Simulation summary

When InB2P3(100) (Imm2) (6.8 Å film) is calculated with PET-OMAD-S (machine-learned potential), the surface energy σ is 1.00 J/m2.

We ran DFT-r2SCAN on the (11-20) surface of LiCuS (P63/mmc) (7.8 Å film) and found that its conduction band minimum below the vacuum level is 2.98 eV.